Relaxed structures from a DFT study of interstitial Cu at the Zn core of the 30° Shockley partial in ZnSe (F-43m)

They can include metastable forms and reference structures, such as a clean host or a free molecule. Learned potentials proposed many of the starting structures, and made any amorphous part.

The defect in the dipole's cell (CuSe288Zn288, charge -3), relaxed in r2SCAN:
577
Lattice="21.4935 -19.6491 0.9503 20.2659 19.6491 -1.1305 0 0 16.0278" pbc="T T T"
Zn 27.238 10.259 -0.522
Se 27.233 12.692 -0.477
Se 15.691 6.11 -0.386
Se 22.662 6.129 -0.364
Zn 18.005 6.924 -0.354
Zn 24.967 6.957 -0.429
Se 17.989 9.382 -0.377
Se 24.936 9.407 -0.431
Zn 13.331 10.19 -0.441
Zn 20.305 10.206 -0.375
Se 13.357 12.653 -0.428
Zn 15.681 13.468 -0.351
Zn 22.632 13.495 -0.377
Se 20.315 12.66 -0.344
Se 22.67 15.945 -0.303
Zn 18.069 16.76 -0.248
Zn 13.69 0.39 -0.04
Se 16.156 -3.7 0.144
Zn 18.445 -2.871 0.072
Zn 25.427 -2.864 0.083
Se 30.224 -3.583 0.182
Se 13.914 -6.982 0.339
Zn 30.196 -6.056 0.294
Zn 11.543 -2.869 0.292
Zn 30.817 0.561 0.537
Zn 9.289 -6.154 0.551
Se 9.27 -3.734 0.621
Zn 32.609 -2.886 0.596
Se 37.238 -3.725 0.689
Zn 4.724 -2.852 0.759
Se 39.722 -0.429 0.83
Se 4.817 -0.401 0.865
Zn 37.426 0.399 0.886
Se 32.998 -0.503 1.037
Zn 2.553 0.431 0.968
Zn 9.391 0.28 1.051
Se 37.591 2.856 1.09
Zn 5.125 3.683 1.199
Zn 33.069 3.734 1.259
Se 33.064 6.175 1.301
Se 9.816 2.764 1.364
Zn 7.522 6.912 1.393
Zn 28.403 7.037 1.442
Se 12.165 6.049 1.527
Se 28.398 9.468 1.472
Zn 26.085 13.508 1.543
Se 30.811 2.887 1.632
Zn 12.172 3.543 1.582
Zn 26.185 3.69 1.609
Se 26.125 6.147 1.57
Zn 14.481 6.888 1.605
Zn 21.497 6.937 1.641
Se 14.494 9.36 1.572
Se 21.467 9.391 1.626
Zn 16.813 10.185 1.624
Zn 23.779 10.218 1.582
Se 23.774 12.666 1.617
Se 16.953 2.848 1.712
Se 23.891 2.858 1.709
Zn 19.257 3.663 1.728
Se 19.186 6.119 1.655
Se 16.841 12.645 1.652
Zn 19.16 13.476 1.666
Se 19.216 15.932 1.745
Zn 21.538 16.776 1.715
Se 28.798 -0.362 1.83
Zn 24.029 0.403 1.844
Se 21.743 -0.425 1.894
Zn 17.142 0.396 1.899
Se 14.873 -0.43 1.964
Se 24.259 -16.763 2.12
Se 19.618 -3.689 2.085
Se 26.642 -3.66 2.107
Zn 14.97 -2.875 2.135
Zn 21.924 -2.873 2.062
Zn 28.962 -2.783 2.124
Zn 19.633 -15.954 2.155
Se 19.706 -13.497 2.224
Se 26.665 -13.499 2.225
Zn 22.024 -12.672 2.197
Se 22.045 -10.215 2.212
Zn 24.368 -9.396 2.221
Se 17.378 -6.958 2.232
Se 24.359 -6.939 2.178
Zn 19.684 -6.137 2.175
Zn 26.685 -6.116 2.213
Zn 15.106 -12.672 2.314
Se 29.021 -10.255 2.305
Se 15.1 -10.228 2.344
Zn 17.405 -9.404 2.258
Se 31.351 -6.943 2.324
Zn 12.746 -6.146 2.343
Se 12.7 -3.723 2.289
Zn 31.339 -9.418 2.386
Zn 10.457 -9.401 2.494
Se 10.443 -6.97 2.539
Zn 33.69 -6.182 2.532
Se 33.749 -3.732 2.622
Zn 8.133 -2.826 2.635
Se 5.828 -3.709 2.746
Zn 36.082 -2.905 2.703
Zn 40.871 0.416 2.844
Se 36.345 -0.453 2.916
Zn 6.021 0.373 2.875
Se 8.229 -0.465 2.981
Se 1.397 -0.414 2.962
Zn 34.087 0.415 3.008
Zn 36.497 3.705 3.119
Se 6.267 2.846 3.202
Se 34.198 2.882 3.252
Zn 31.906 7.004 3.31
Zn 8.666 3.515 3.381
Se 8.674 6.04 3.401
Se 29.564 6.295 3.446
Zn 29.511 3.888 3.464
Zn 10.989 6.891 3.508
Se 11.003 9.376 3.456
Zn 27.239 10.254 3.495
Se 27.234 12.688 3.533
Se 13.431 2.8 3.625
Se 27.307 2.889 3.63
Se 15.688 6.104 3.618
Se 22.665 6.127 3.647
Zn 24.971 6.952 3.585
Se 17.989 9.38 3.63
Se 24.938 9.403 3.579
Zn 13.329 10.182 3.57
Zn 20.304 10.205 3.632
Se 13.361 12.646 3.588
Zn 22.632 13.495 3.631
Zn 27.474 0.43 3.707
Cu 31.323 1.359 3.744
Se 20.438 2.853 3.743
Zn 15.728 3.638 3.69
Zn 22.742 3.673 3.715
Zn 18.002 6.921 3.651
Se 20.315 12.66 3.664
Zn 15.684 13.465 3.659
Se 22.669 15.945 3.707
Se 25.187 -0.416 3.849
Zn 18.072 16.757 3.761
Se 11.44 -0.514 3.86
Se 18.31 -0.421 3.92
Zn 20.598 0.402 3.893
Zn 13.648 0.325 3.97
Zn 23.105 -15.948 4.127
Se 16.148 -3.692 4.148
Se 23.112 -3.682 4.078
Zn 18.44 -2.869 4.079
Zn 25.434 -2.859 4.087
Se 20.777 -16.776 4.153
Se 23.177 -13.487 4.198
Zn 18.562 -12.672 4.237
Zn 25.508 -12.675 4.222
Se 25.533 -10.211 4.23
Zn 20.882 -9.401 4.217
Se 20.86 -6.949 4.181
Se 27.866 -6.932 4.234
Zn 16.208 -6.134 4.236
Zn 23.176 -6.133 4.173
Se 30.19 -3.608 4.187
Se 16.254 -13.494 4.309
Se 18.569 -10.22 4.256
Zn 27.864 -9.399 4.289
Se 13.911 -6.968 4.341
Zn 30.192 -6.08 4.304
Zn 11.561 -2.849 4.331
Zn 13.937 -9.404 4.354
Se 11.625 -10.206 4.482
Zn 9.286 -6.139 4.562
Se 9.27 -3.726 4.619
Zn 32.519 -2.824 4.561
Se 37.241 -3.728 4.702
Zn 4.724 -2.852 4.77
Se 39.739 -0.434 4.848
Se 4.814 -0.401 4.887
Se 32.653 -0.338 4.883
Zn 37.46 0.41 4.93
Zn 2.548 0.429 4.98
Se 37.604 2.864 5.117
Zn 5.112 3.688 5.191
Zn 33.045 3.776 5.258
Se 33.062 6.21 5.303
Se 9.899 2.77 5.437
Se 30.704 3.092 5.415
Zn 7.516 6.929 5.369
Se 12.185 6.093 5.533
Zn 28.408 7.025 5.485
Se 28.4 9.46 5.491
Zn 26.092 13.514 5.55
Zn 12.206 3.612 5.581
Se 26.128 6.143 5.588
Zn 14.503 6.906 5.612
Zn 21.496 6.939 5.649
Se 14.503 9.373 5.581
Se 21.469 9.393 5.633
Zn 16.821 10.192 5.632
Zn 23.781 10.223 5.59
Se 23.78 12.671 5.624
Se 28.515 -0.453 5.726
Se 16.947 2.85 5.715
Se 23.899 2.855 5.728
Zn 19.251 3.664 5.732
Zn 26.194 3.687 5.661
Se 19.185 6.121 5.662
Se 16.844 12.65 5.663
Zn 19.162 13.477 5.675
Zn 21.536 16.775 5.725
Zn 10.274 0.28 5.768
Se 19.215 15.931 5.756
Se 21.768 -0.42 5.905
Zn 17.139 0.399 5.91
Zn 24.068 0.402 5.866
Se 14.872 -0.433 5.981
Se 24.252 -16.763 6.128
Se 19.621 -3.686 6.09
Se 26.614 -3.69 6.121
Zn 21.928 -2.869 6.068
Zn 28.938 -2.836 6.139
Zn 19.645 -15.95 6.173
Se 19.708 -13.495 6.234
Se 26.662 -13.494 6.226
Zn 22.026 -12.674 6.207
Se 22.043 -10.218 6.221
Zn 24.365 -9.405 6.23
Se 17.381 -6.953 6.236
Se 24.347 -6.951 6.187
Zn 19.687 -6.134 6.181
Zn 26.672 -6.139 6.227
Zn 14.978 -2.874 6.154
Zn 15.11 -12.658 6.324
Se 15.101 -10.216 6.348
Se 29.022 -10.241 6.304
Zn 17.409 -9.399 6.265
Se 31.354 -6.934 6.333
Se 12.712 -3.737 6.308
Zn 30.607 0.68 6.326
Zn 31.344 -9.412 6.393
Zn 12.749 -6.16 6.358
Zn 10.458 -9.406 6.504
Se 10.443 -6.976 6.543
Zn 33.682 -6.125 6.513
Se 33.721 -3.655 6.574
Zn 8.165 -2.859 6.655
Zn 36.071 -2.87 6.694
Se 5.844 -3.698 6.753
Se 8.217 -0.437 6.909
Se 36.218 -0.414 6.868
Zn 5.986 0.447 6.883
Zn 40.872 0.417 6.863
Se 1.393 -0.415 6.975
Zn 33.89 0.414 6.989
Zn 36.428 3.686 7.12
Se 6.279 2.889 7.199
Se 34.119 2.87 7.238
Zn 31.898 6.998 7.333
Zn 8.675 3.631 7.368
Se 8.669 6.111 7.394
Se 29.579 6.225 7.465
Zn 11.002 6.904 7.521
Se 11.008 9.388 7.464
Zn 27.24 10.258 7.507
Se 27.235 12.691 7.543
Se 13.444 2.831 7.631
Se 27.353 2.838 7.644
Zn 29.599 3.788 7.572
Se 15.693 6.11 7.629
Zn 24.97 6.958 7.596
Se 17.992 9.382 7.638
Se 24.938 9.407 7.587
Zn 13.328 10.208 7.568
Zn 20.308 10.205 7.641
Se 13.349 12.675 7.575
Zn 22.634 13.494 7.639
Se 20.433 2.854 7.748
Zn 15.751 3.649 7.705
Zn 22.734 3.674 7.723
Se 22.664 6.129 7.653
Zn 18.008 6.924 7.662
Se 20.318 12.659 7.671
Zn 15.675 13.482 7.659
Se 22.672 15.943 7.712
Zn 27.522 0.348 7.815
Zn 18.058 16.766 7.763
Se 11.451 -0.466 7.939
Se 18.312 -0.423 7.924
Se 25.201 -0.424 7.894
Zn 20.596 0.402 7.891
Zn 13.692 0.39 7.974
Zn 23.109 -15.945 8.14
Se 23.105 -3.687 8.087
Zn 18.446 -2.87 8.087
Zn 25.425 -2.865 8.103
Se 20.783 -16.776 8.168
Se 23.181 -13.486 8.207
Zn 18.549 -12.68 8.244
Zn 25.515 -12.676 8.232
Se 25.537 -10.212 8.239
Zn 20.877 -9.405 8.225
Se 20.856 -6.952 8.189
Se 27.873 -6.933 8.244
Zn 16.21 -6.14 8.243
Zn 23.173 -6.137 8.183
Se 16.156 -3.698 8.158
Se 30.217 -3.585 8.197
Se 16.239 -13.506 8.315
Se 18.564 -10.226 8.263
Zn 27.871 -9.405 8.302
Zn 30.193 -6.058 8.312
Zn 11.544 -2.869 8.307
Zn 13.935 -9.412 8.365
Se 13.915 -6.977 8.353
Se 11.622 -10.212 8.493
Zn 9.291 -6.154 8.567
Se 9.272 -3.734 8.636
Zn 32.588 -2.855 8.62
Zn 30.795 0.653 8.643
Se 37.223 -3.709 8.695
Zn 4.727 -2.853 8.775
Se 39.686 -0.422 8.839
Se 4.819 -0.402 8.879
Zn 37.378 0.4 8.901
Zn 2.554 0.43 8.983
Se 32.945 -0.468 9.06
Zn 9.393 0.28 9.066
Se 37.572 2.857 9.108
Zn 5.126 3.683 9.214
Zn 33.029 3.754 9.281
Se 33.064 6.195 9.316
Se 9.817 2.764 9.378
Zn 7.522 6.913 9.407
Se 30.757 2.985 9.523
Se 12.165 6.051 9.54
Zn 28.421 7.015 9.484
Se 28.404 9.451 9.495
Zn 12.173 3.544 9.596
Zn 26.198 3.682 9.635
Se 26.134 6.14 9.588
Zn 14.48 6.892 9.616
Se 14.492 9.365 9.577
Se 21.469 9.39 9.642
Zn 16.811 10.189 9.635
Zn 23.782 10.216 9.602
Se 23.776 12.663 9.634
Zn 26.087 13.504 9.564
Se 16.956 2.848 9.727
Se 23.897 2.857 9.728
Zn 19.26 3.662 9.746
Se 19.19 6.119 9.671
Zn 21.502 6.935 9.661
Se 16.837 12.65 9.658
Zn 19.157 13.479 9.676
Zn 21.534 16.777 9.726
Se 28.78 -0.359 9.816
Se 19.212 15.934 9.752
Se 21.743 -0.425 9.911
Zn 17.144 0.396 9.915
Zn 24.03 0.403 9.869
Se 14.874 -0.43 9.979
Se 24.261 -16.764 10.136
Se 19.618 -3.689 10.1
Se 26.646 -3.658 10.123
Zn 21.924 -2.872 10.078
Zn 28.969 -2.776 10.147
Zn 19.618 -15.955 10.171
Se 19.701 -13.498 10.239
Se 26.665 -13.498 10.239
Zn 22.02 -12.674 10.212
Se 22.044 -10.216 10.227
Zn 24.367 -9.396 10.236
Se 17.379 -6.956 10.246
Se 24.359 -6.939 10.193
Zn 19.684 -6.137 10.19
Zn 26.686 -6.114 10.231
Zn 14.97 -2.875 10.15
Zn 15.105 -12.664 10.333
Se 29.022 -10.254 10.319
Zn 17.406 -9.401 10.273
Se 31.351 -6.941 10.338
Se 12.701 -3.724 10.304
Se 15.101 -10.221 10.358
Zn 31.339 -9.414 10.401
Zn 12.746 -6.147 10.359
Zn 10.459 -9.405 10.515
Zn 33.687 -6.164 10.543
Se 10.443 -6.974 10.555
Se 33.738 -3.715 10.636
Zn 36.069 -2.887 10.716
Zn 8.134 -2.827 10.65
Se 5.83 -3.712 10.762
Zn 40.86 0.416 10.845
Se 36.287 -0.436 10.928
Zn 6.022 0.372 10.889
Se 8.23 -0.466 10.996
Se 1.388 -0.412 10.97
Zn 33.995 0.418 11.09
Zn 36.444 3.691 11.133
Se 6.268 2.845 11.216
Se 34.15 2.878 11.262
Zn 31.898 6.988 11.339
Zn 8.666 3.515 11.395
Se 8.674 6.04 11.415
Zn 29.591 3.785 11.507
Se 29.578 6.226 11.475
Zn 10.989 6.891 11.521
Se 11.003 9.375 11.469
Zn 27.248 10.238 11.519
Se 13.43 2.8 11.638
Se 27.332 2.879 11.647
Se 15.686 6.105 11.629
Zn 24.984 6.943 11.606
Se 17.986 9.382 11.64
Se 24.943 9.396 11.597
Zn 13.329 10.18 11.578
Zn 20.302 10.207 11.644
Se 13.362 12.641 11.592
Se 27.236 12.675 11.551
Zn 22.629 13.496 11.643
Zn 27.494 0.423 11.726
Zn 15.727 3.639 11.703
Zn 22.753 3.67 11.737
Se 22.672 6.125 11.664
Zn 18.001 6.923 11.664
Se 20.312 12.661 11.675
Zn 15.682 13.467 11.668
Se 22.667 15.946 11.718
Se 20.446 2.854 11.761
Zn 18.07 16.758 11.77
Se 11.44 -0.517 11.875
Se 18.312 -0.42 11.936
Se 25.198 -0.418 11.866
Zn 20.601 0.402 11.911
Zn 13.648 0.325 11.984
Zn 23.099 -15.948 12.139
Se 23.113 -3.683 12.092
Zn 18.44 -2.869 12.094
Zn 25.436 -2.86 12.103
Se 20.771 -16.777 12.163
Se 23.175 -13.488 12.211
Zn 25.507 -12.675 12.235
Se 25.533 -10.211 12.244
Zn 20.879 -9.403 12.231
Se 20.859 -6.951 12.195
Se 27.871 -6.93 12.249
Zn 23.175 -6.134 12.187
Se 16.148 -3.693 12.163
Se 30.216 -3.6 12.203
Se 16.245 -13.502 12.324
Zn 18.551 -12.677 12.252
Se 18.566 -10.224 12.27
Zn 27.865 -9.396 12.303
Zn 16.206 -6.136 12.251
Zn 30.196 -6.066 12.318
Zn 11.561 -2.851 12.346
Zn 13.933 -9.41 12.371
Se 13.91 -6.972 12.356
Se 11.623 -10.218 12.501
Zn 9.285 -6.144 12.579
Se 9.27 -3.73 12.634
Zn 32.565 -2.804 12.627
Se 37.241 -3.728 12.705
Zn 4.722 -2.852 12.782
Se 4.811 -0.401 12.898
Se 39.738 -0.433 12.852
Zn 37.454 0.404 12.919
Se 32.696 -0.381 12.991
Zn 2.544 0.429 12.987
Se 37.59 2.86 13.12
Zn 5.111 3.687 13.204
Zn 33.018 3.73 13.29
Se 33.059 6.18 13.325
Zn 7.515 6.927 13.383
Se 9.898 2.768 13.451
Se 30.723 3 13.481
Se 12.184 6.091 13.546
Zn 28.439 6.979 13.513
Se 28.408 9.425 13.511
Zn 12.205 3.611 13.594
Se 26.143 6.13 13.608
Zn 14.502 6.904 13.623
Se 14.502 9.37 13.591
Se 21.466 9.394 13.645
Zn 16.819 10.191 13.644
Zn 23.779 10.222 13.6
Se 23.777 12.671 13.636
Zn 26.09 13.515 13.559
Se 28.548 -0.446 13.744
Se 16.946 2.85 13.728
Se 23.92 2.854 13.748
Zn 19.251 3.665 13.744
Zn 26.228 3.671 13.682
Se 19.183 6.122 13.673
Zn 21.495 6.94 13.66
Se 16.842 12.649 13.672
Zn 19.16 13.478 13.686
Zn 21.534 16.776 13.736
Zn 10.272 0.279 13.781
Se 19.214 15.932 13.766
Se 21.777 -0.419 13.921
Zn 17.137 0.399 13.924
Zn 24.081 0.399 13.882
Se 14.872 -0.434 13.995
Se 24.25 -16.764 14.138
Se 19.621 -3.687 14.104
Se 26.62 -3.689 14.134
Zn 21.928 -2.868 14.081
Zn 28.946 -2.828 14.139
Zn 19.63 -15.953 14.18
Se 19.704 -13.497 14.247
Se 26.66 -13.495 14.239
Zn 22.022 -12.676 14.22
Se 22.042 -10.219 14.235
Zn 24.364 -9.405 14.244
Se 24.349 -6.95 14.2
Zn 19.686 -6.136 14.195
Zn 26.674 -6.137 14.24
Zn 14.977 -2.875 14.168
Zn 30.705 0.631 14.237
Zn 15.098 -12.67 14.339
Se 29.02 -10.244 14.317
Zn 17.404 -9.403 14.279
Se 17.379 -6.957 14.25
Se 31.355 -6.94 14.347
Se 12.711 -3.74 14.322
Se 15.099 -10.226 14.364
Zn 31.342 -9.415 14.407
Zn 12.747 -6.164 14.373
Zn 10.457 -9.415 14.52
Zn 33.692 -6.163 14.535
Se 10.442 -6.983 14.558
Se 33.755 -3.711 14.609
Zn 8.163 -2.859 14.668
Zn 36.089 -2.889 14.714
Se 5.842 -3.698 14.765
Se 8.214 -0.437 14.922
Se 36.289 -0.438 14.895
Zn 5.983 0.446 14.894
Zn 40.875 0.417 14.867
Se 1.396 -0.415 14.985
Zn 33.962 0.338 14.983
Zn 36.425 3.677 15.133
Se 6.277 2.888 15.212
Se 34.136 2.827 15.259
Zn 31.899 6.985 15.342
Zn 8.673 3.63 15.381
Se 8.667 6.109 15.408
Se 29.596 6.174 15.514
Zn 11.001 6.9 15.535
Se 11.008 9.383 15.478
Se 13.442 2.83 15.645
Zn 29.662 3.713 15.558
Se 27.384 2.834 15.684
Zn 15.749 3.648 15.718
Zn 22.734 3.674 15.728
Zn 27.554 0.35 15.827
Se 20.433 2.854 15.758
Se 18.313 -0.423 15.937
Se 25.224 -0.421 15.91
Zn 20.597 0.402 15.902
Se 11.449 -0.467 15.952
Se 23.107 -3.685 16.1
Se 20.781 -16.775 16.173
Zn 23.108 -15.946 16.15
Se 23.181 -13.486 16.219
Zn 25.514 -12.676 16.246
Zn 20.876 -9.405 16.238
Se 20.856 -6.952 16.202
Zn 23.173 -6.136 16.195
Se 16.24 -13.513 16.328
Zn 18.547 -12.683 16.258
Se 18.563 -10.228 16.277
Se 25.537 -10.212 16.253
Zn 27.871 -9.404 16.315
Se 27.875 -6.933 16.257
Zn 16.208 -6.142 16.257
Zn 13.933 -9.418 16.378
Se 11.622 -10.224 16.509
